DFT results

With GAM, we obtain for SrRhAs (strontium rhodium arsenide) (P63/mmc, no. 194) a formation energy of -0.47 eV/atom.
Calculations on Ca2OS (R-3m, no. 166) with optB88-vdW yield a formation energy of -2.93 eV/atom.
With PET-MAD-S 1.6 (machine-learned potential), we obtain for the Mg-Pt-Pd compound Mg2PtPd (I4/mmm, no. 139) (remark: doubtful: it relaxed to a cell whose proportions differ from the given one's by over 8%) a formation energy of -0.84 eV/atom.
With rSCAN, we obtain for the Ba-Sr-Zn compound Ba2Sr2Zn (P4/mmm, no. 123) (remark: doubtful: it includes the strain energy of another functional's geometry) a formation energy of -0.02 eV/atom.
With r2SCAN, we obtain for ordered In0.625Ga0.375N (Cm, no. 8) a formation energy of -0.25 eV/atom.
Calculations on TiNbGaC (titanium niobium gallium carbide) (P-6m2, no. 187) with MS2 yield a formation energy of -0.74 eV/atom.
With r2SCAN, we obtain for BaLaCuSe4 (barium lanthanum copper selenide) (I4mm, no. 107) a formation energy of -1.56 eV/atom.
With SevenNet-0 (machine-learned potential), we obtain for La2PtCuC (lanthanum platinum copper carbide) (P4/mmm, no. 123) a formation energy of -0.29 eV/atom.
Calculations on ordered Cd0.4Hg0.6S0.2Se0.2Te0.6 (Cm, no. 8) with MS-PBEl (remark: doubtful: it includes the strain energy of another functional's geometry) yield a formation energy of -0.31 eV/atom.
Calculations on the Ca-Ag-In compound CaAg5In (I-4m2, no. 119) with BEEF-vdW yield a formation energy of -0.17 eV/atom.
With LDA, we obtain for Sr3FeCu2O6 (strontium iron copper oxide) (C2/m, no. 12) (remark: doubtful: it includes the strain energy of another functional's geometry) a formation energy of -2.17 eV/atom.
Calculations on LiScTe2 (lithium scandium telluride) (R-3m, no. 166) with PBEsol yield a formation energy of -1.19 eV/atom.
Calculations on the Pt-Ir-Ni-Al compound PtIrNi2Al4 (Pmm2, no. 25) with AM05 yield a formation energy of -0.80 eV/atom.
With r2SCAN, we obtain for AlB4N5 (I-4m2, no. 119) a formation energy of -1.18 eV/atom.
Calculations on LaRu2GeP (I4mm) with r2SCAN yield a formation energy of -0.98 eV/atom.
With LDA, we obtain for W2Al2S3O5 (P1) (remark: doubtful: it includes the strain energy of another functional's geometry) a formation energy of -1.83 eV/atom.
Calculations on ordered ZrTe0.75Se0.25 (C2, no. 5) with LDA (remark: doubtful: it includes the strain energy of another functional's geometry) yield a formation energy of -1.05 eV/atom.
Calculations on the La-Pt-Au-In compound LaPtAuIn (R3m, no. 160) with r2SCAN+SOC yield a formation energy of -0.86 eV/atom.
With PET-OMat-S (machine-learned potential), we obtain for the Hf-Ru-Pd compound Hf2RuPd (P4/mmm, no. 123) a formation energy of -0.69 eV/atom.
Experiment gives Ag3AsO4 (P-43n) a formation enthalpy of -634.29 kJ/mol, or -0.82175 eV/atom (298.15 K). Calculations on Ag3AsO4 (R3c, no. 161) with r2SCAN yield a formation energy of -0.75 eV/atom.
With r2SCAN, we obtain for Cu4TiTe4 (I-42m) a formation energy of -0.35 eV/atom.
With HSE06, we obtain for Pb3Ge2S3Se2 (R3m, no. 160) a formation energy of -0.38 eV/atom.
With PBEsol, we obtain for ScAuS2 (scandium gold sulfide) (R-3m, no. 166) a formation energy of -1.21 eV/atom.
With MS2, we obtain for ordered ZnSe0.4Te0.6 (I-4m2, no. 119) a formation energy of -0.49 eV/atom.